formula  space group  system  method  remark  result  experimental value
Fr2TaOCl5  I4mm  (100) surface, 10.6 Å film  HSE06  -  valence band maximum below the vacuum level 7.5 eV  -
ordered In₀.₅Ga₀.₅S₀.₅Te₀.₅  P6̄m2  I_Te defect, sublattice concentration 1/8  LDA  -  theoretical highest occupied to lowest unoccupied eigenvalue gap 0.000 eV  -
Rh₃NiAl₄  P4/mmm  Co_Rh defect (14-fold site), sublattice concentration 1/12  PBEsol  -  N(E) within ~0.4 eV of E_F 0.381 states/eV per atom  -
In6AlAs2Sb5  Cm  neutral In vacancy (site 4 of 6), 42-atom cell, from the pure elements  MACE-MPA-0+D3(BJ) (machine-learned potential)  -  defect formation enthalpy ΔH_f 1.3 eV  -
TiV₂C₂  -  slab cut parallel to the (112̄0) plane, approximately 7 Å thick, indexed in the ordered unit cell, with Zr on the outermost Ti sites  HSE06  -  N(E) within ~0.2 eV of E_F 0.223 states/eV per atom; spin polarization near E_F 19.03 %; maximum local spin moment 0.936 μ_B  -
Al3B5N5P3  Cm  sheet, 2 layers  LDA  -  electron effective mass 0.67 m_0  -
Si₈CGe₇  Pm  -  r2SCAN+SOC  -  N(E) within ~0.4 eV of E_F 0.058 states/eV per atom  -
dizinc titanate  Fd3̄m  neutral V_Ti defect, 28-atom supercell  DD-PBE0  -  theoretical widest gap in the density of states around E_F 2.350 eV; theoretical highest occupied to lowest unoccupied eigenvalue gap 1.220 eV; total magnetic moment per cell 4 μ_B; maximum local spin moment 0.757 μ_B  undoped Zn2TiO4 (cubic inverse spinel, Fd-3m): optical gap = 3.44 eV (direct Tauc plot, phase assigned within multiphase powder, diffuse reflectance Tauc plot)
La₃In₂Ga  P3̄m1  (101̄0) face, 4.7 Å slab  LDA  doubtful: it includes the strain energy of another functional's geometry  surface formation energy 1.0 J/m^2  -
Ba₂AuP  Fm3̄m  (110) face, 16.5 Å slab  HSE03  -  theoretical lowest direct bandgap 0.979 eV  -
ScZr₂PdCu₂Al₃  Amm2  Au_Pd defect, sublattice concentration 1/4  r2SCAN  -  N(E) within ~0.4 eV of E_F 0.570 states/eV per atom  -
Y₈Cu₅AuZn₂  I4/mmm  -  BEEF-vdW  doubtful: it includes the strain energy of another functional's geometry  heat of formation -0.4 eV/atom  -